{"formula": "orthorhombic Re9Ge", "sg": "Amm2", "xc": "DFT (r2SCAN)", "magnetic moment per atom [μ_B/atom]": 0.00}
{"formula": "rhombohedral WRe2CN", "sg": "R3m", "xc": "DFT (r2SCAN)", "magnetic moment per atom [μ_B/atom]": 0.00}
{"formula": "tetragonal Co2Be", "sg": "I4/mcm", "xc": "DFT (PBEsol)", "magnetic moment per atom [μ_B/atom]": 0.83}
{"formula": "monoclinic GaMoO2", "sg": "C2/m", "xc": "DFT (r2SCAN)", "magnetic moment per atom [μ_B/atom]": 0.00}
{"formula": "monoclinic Nb2FeCo", "sg": "C2/m", "xc": "DFT (r2SCAN)", "magnetic moment per atom [μ_B/atom]": 0.30}
{"formula": "rhombohedral Cr2O3", "sg": "R-3c", "xc": "DFT (PBEsol)", "magnetic moment per atom [μ_B/atom]": 0.00}
{"formula": "orthorhombic ordered Ba0.5Ca0.5S", "sg": "Pmmn", "xc": "DFT (r2SCAN)", "magnetic moment per atom [μ_B/atom]": 0.00}
{"formula": "monoclinic LaMnSiO5", "sg": "C2/c", "xc": "DFT (r2SCAN)", "magnetic moment per atom [μ_B/atom]": 0.00}
{"formula": "orthorhombic K3P11", "sg": "Pbcn", "xc": "r2SCAN+rVV10", "magnetic moment per atom [μ_B/atom]": 0.00}
{"formula": "CaZrAs", "sg": "Cmme", "xc": "DFT (r2SCAN)", "magnetic moment per atom [μ_B/atom]": 0.00}
{"formula": "cubic Ti6MnSb", "sg": "Pm-3", "xc": "DFT (r2SCAN)", "magnetic moment per atom [μ_B/atom]": 0.34}
{"formula": "In2TaO5", "sg": "I4/m", "xc": "DFT (r2SCAN)", "magnetic moment per atom [μ_B/atom]": 0.00}
{"formula": "hexagonal Fe4Pt3O12", "sg": "P63/mmc", "xc": "r2SCAN+U", "magnetic moment per atom [μ_B/atom]": 0.00}
{"formula": "Zn2HfGeO6", "sg": "Pbca", "xc": "DFT (r2SCAN)", "magnetic moment per atom [μ_B/atom]": 0.00}
{"formula": "tetragonal Sc2Mo3", "sg": "I4/mmm", "xc": "DFT (r2SCAN)", "magnetic moment per atom [μ_B/atom]": 0.00}
{"formula": "orthorhombic HfZrSnO5", "sg": "Cmc21", "xc": "r2SCAN+rVV10", "magnetic moment per atom [μ_B/atom]": 0.00}